Calculated properties

We ran r2SCAN+U on Mn<sub>2</sub>VSbO<sub>6</sub> (No. 14) and found that its one-dimensional r.m.s. amplitude of vibration of manganese atoms at 0 K is 0.045 Å, its one-dimensional r.m.s. amplitude of vibration of vanadium atoms at 0 K is 0.037 Å, its one-dimensional r.m.s. amplitude of vibration of antimony atoms at 0 K is 0.028 Å and its one-dimensional r.m.s. amplitude of vibration of oxygen atoms at 0 K is 0.056 Å.

When calcium metaborate(I) is calculated with r2SCAN, the one-dimensional r.m.s. amplitude of vibration of calcium atoms at 0 K is 0.049 Å, the one-dimensional r.m.s. amplitude of vibration of boron atoms at 0 K is 0.055 Å and the one-dimensional r.m.s. amplitude of vibration of oxygen atoms at 0 K is 0.061 Å.

When LiCrS<sub>2</sub> (No. 164) is calculated with r2SCAN, the one-dimensional r.m.s. amplitude of vibration of lithium atoms at 0 K is 0.100 Å, the one-dimensional r.m.s. amplitude of vibration of chromium atoms at 0 K is 0.041 Å and the one-dimensional r.m.s. amplitude of vibration of sulfur atoms at 0 K is 0.048 Å.

We ran r2SCAN+U on Cs2MnF6 (Fm-3m) and found that its one-dimensional r.m.s. amplitude of vibration of cesium atoms at 0 K is 0.049 Å, its one-dimensional r.m.s. amplitude of vibration of manganese atoms at 0 K is 0.047 Å and its one-dimensional r.m.s. amplitude of vibration of fluorine atoms at 0 K is 0.073 Å.

We ran r2SCAN+rVV10 on Ca3BiTe (Cmce) and found that its one-dimensional r.m.s. amplitude of vibration of calcium atoms at 0 K is 0.056 Å, its one-dimensional r.m.s. amplitude of vibration of bismuth atoms at 0 K is 0.037 Å and its one-dimensional r.m.s. amplitude of vibration of tellurium atoms at 0 K is 0.041 Å.

We ran r2SCAN+U on CsFeF<sub>3</sub> (No. 15) and found that its one-dimensional r.m.s. amplitude of vibration of cesium atoms at 0 K is 0.043 Å, its one-dimensional r.m.s. amplitude of vibration of iron atoms at 0 K is 0.044 Å and its one-dimensional r.m.s. amplitude of vibration of fluorine atoms at 0 K is 0.067 Å.

We ran r2SCAN+rVV10 on BaCaS2 (R-3m) and found that its one-dimensional r.m.s. amplitude of vibration of barium atoms at 0 K is 0.039 Å, its one-dimensional r.m.s. amplitude of vibration of calcium atoms at 0 K is 0.052 Å and its one-dimensional r.m.s. amplitude of vibration of sulfur atoms at 0 K is 0.054 Å.

When Ba<sub>2</sub>Zn<sub>7</sub>F<sub>18</sub> (No. 2) is calculated with r2SCAN, the one-dimensional r.m.s. amplitude of vibration of barium atoms at 0 K is 0.040 Å, the one-dimensional r.m.s. amplitude of vibration of zinc atoms at 0 K is 0.043 Å and the one-dimensional r.m.s. amplitude of vibration of fluorine atoms at 0 K is 0.064 Å.

We ran r2SCAN on SrAl<sub>4</sub> (No. 139) and found that its one-dimensional r.m.s. amplitude of vibration of strontium atoms at 0 K is 0.045 Å and its one-dimensional r.m.s. amplitude of vibration of aluminum atoms at 0 K is 0.057 Å.

When BiZn2O2(PO4) (Pnma) is calculated with r2SCAN, the one-dimensional r.m.s. amplitude of vibration of bismuth atoms at 0 K is 0.031 Å, the one-dimensional r.m.s. amplitude of vibration of zinc atoms at 0 K is 0.042 Å, the one-dimensional r.m.s. amplitude of vibration of phosphorus atoms at 0 K is 0.040 Å and the one-dimensional r.m.s. amplitude of vibration of oxygen atoms at 0 K is 0.060 Å.

We ran r2SCAN+U on Ag<sub>6</sub>CoF<sub>12</sub> (No. 2) and found that its one-dimensional r.m.s. amplitude of vibration of silver atoms at 0 K is 0.046 Å, its one-dimensional r.m.s. amplitude of vibration of cobalt atoms at 0 K is 0.042 Å and its one-dimensional r.m.s. amplitude of vibration of fluorine atoms at 0 K is 0.075 Å.

We ran r2SCAN+U on FeGaTeO<sub>6</sub> (No. 163) and found that its one-dimensional r.m.s. amplitude of vibration of iron atoms at 0 K is 0.039 Å, its one-dimensional r.m.s. amplitude of vibration of gallium atoms at 0 K is 0.036 Å, its one-dimensional r.m.s. amplitude of vibration of tellurium atoms at 0 K is 0.027 Å and its one-dimensional r.m.s. amplitude of vibration of oxygen atoms at 0 K is 0.051 Å.

We ran r2SCAN+rVV10 on europic chloride (No. 11) and found that its one-dimensional r.m.s. amplitude of vibration of europium atoms at 0 K is 0.039 Å and its one-dimensional r.m.s. amplitude of vibration of chlorine atoms at 0 K is 0.057 Å.

When Ba<sub>3</sub>Ga<sub>2</sub>Ge<sub>4</sub>O<sub>14</sub> (No. 150) is calculated with r2SCAN, the one-dimensional r.m.s. amplitude of vibration of barium atoms at 0 K is 0.036 Å, the one-dimensional r.m.s. amplitude of vibration of gallium atoms at 0 K is 0.038 Å, the one-dimensional r.m.s. amplitude of vibration of germanium atoms at 0 K is 0.035 Å and the one-dimensional r.m.s. amplitude of vibration of oxygen atoms at 0 K is 0.058 Å.

When LiV(PO4)F (P-1) is calculated with r2SCAN+U, the one-dimensional r.m.s. amplitude of vibration of lithium atoms at 0 K is 0.095 Å, the one-dimensional r.m.s. amplitude of vibration of vanadium atoms at 0 K is 0.038 Å, the one-dimensional r.m.s. amplitude of vibration of phosphorus atoms at 0 K is 0.039 Å, the one-dimensional r.m.s. amplitude of vibration of oxygen atoms at 0 K is 0.057 Å and the one-dimensional r.m.s. amplitude of vibration of fluorine atoms at 0 K is 0.058 Å.

When La<sub>3</sub>BeSbS<sub>7</sub> (No. 173) is calculated with r2SCAN, the one-dimensional r.m.s. amplitude of vibration of lanthanum atoms at 0 K is 0.039 Å, the one-dimensional r.m.s. amplitude of vibration of beryllium atoms at 0 K is 0.072 Å, the one-dimensional r.m.s. amplitude of vibration of antimony atoms at 0 K is 0.039 Å and the one-dimensional r.m.s. amplitude of vibration of sulfur atoms at 0 K is 0.055 Å.

When Nb<sub>3</sub>VS<sub>6</sub> (No. 182) is calculated with r2SCAN, the one-dimensional r.m.s. amplitude of vibration of niobium atoms at 0 K is 0.032 Å, the one-dimensional r.m.s. amplitude of vibration of vanadium atoms at 0 K is 0.040 Å and the one-dimensional r.m.s. amplitude of vibration of sulfur atoms at 0 K is 0.044 Å.

When LaHf2F11 (Ibam) is calculated with r2SCAN, the one-dimensional r.m.s. amplitude of vibration of lanthanum atoms at 0 K is 0.032 Å, the one-dimensional r.m.s. amplitude of vibration of hafnium atoms at 0 K is 0.028 Å and the one-dimensional r.m.s. amplitude of vibration of fluorine atoms at 0 K is 0.069 Å.

When Cr3B7O13I (F-43c) is calculated with r2SCAN+U, the one-dimensional r.m.s. amplitude of vibration of chromium atoms at 0 K is 0.042 Å, the one-dimensional r.m.s. amplitude of vibration of boron atoms at 0 K is 0.050 Å, the one-dimensional r.m.s. amplitude of vibration of oxygen atoms at 0 K is 0.048 Å and the one-dimensional r.m.s. amplitude of vibration of iodine atoms at 0 K is 0.038 Å.

When rhombohedral double perovskite lanthanum nickel manganese oxide is calculated with r2SCAN+U, the one-dimensional r.m.s. amplitude of vibration of lanthanum atoms at 0 K is 0.034 Å, the one-dimensional r.m.s. amplitude of vibration of nickel atoms at 0 K is 0.036 Å, the one-dimensional r.m.s. amplitude of vibration of manganese atoms at 0 K is 0.033 Å and the one-dimensional r.m.s. amplitude of vibration of oxygen atoms at 0 K is 0.059 Å.

When AcOBr (P4/nmm) is calculated with r2SCAN, the one-dimensional r.m.s. amplitude of vibration of actinium atoms at 0 K is 0.030 Å, the one-dimensional r.m.s. amplitude of vibration of oxygen atoms at 0 K is 0.058 Å and the one-dimensional r.m.s. amplitude of vibration of bromine atoms at 0 K is 0.048 Å.

When SrAl<sub>2</sub>Sb<sub>2</sub> (No. 166) is calculated with r2SCAN+rVV10, the one-dimensional r.m.s. amplitude of vibration of strontium atoms at 0 K is 0.046 Å, the one-dimensional r.m.s. amplitude of vibration of aluminum atoms at 0 K is 0.056 Å and the one-dimensional r.m.s. amplitude of vibration of antimony atoms at 0 K is 0.040 Å.

We ran r2SCAN on Ti<sub>3</sub>Pt<sub>4</sub>Sb<sub>4</sub> (No. 121) and found that its one-dimensional r.m.s. amplitude of vibration of titanium atoms at 0 K is 0.040 Å, its one-dimensional r.m.s. amplitude of vibration of platinum atoms at 0 K is 0.030 Å and its one-dimensional r.m.s. amplitude of vibration of antimony atoms at 0 K is 0.033 Å.

We ran r2SCAN on Ru7IrO16 (Immm) and found that its one-dimensional r.m.s. amplitude of vibration of ruthenium atoms at 0 K is 0.028 Å, its one-dimensional r.m.s. amplitude of vibration of iridium atoms at 0 K is 0.024 Å and its one-dimensional r.m.s. amplitude of vibration of oxygen atoms at 0 K is 0.050 Å.